First-principles data

1. wurtzite InN in No. 186, indium monovacancy (V_In), charge state -3: DFT-HSE06 (remark: a lower structure may have been missed; this charge state may not be the stable one) distance from the vacant site to N (the 3 nearest N) 2.30 Å, distance from the vacant site to N (the 4th nearest N) 2.80 Å
2. β-Si3N4, silicon monovacancy (V_Si), charge state -4: DFT-PBEsol (remark: its small supercell probably lowers the symmetry; a lower structure may have been missed; this charge state may not be the stable one) distance from the vacant site to N (the nearest N) 1.83 Å, distance from the vacant site to N (the 2nd nearest N) 1.86 Å, distance from the vacant site to N (the 3rd to 4th nearest N) 1.92 Å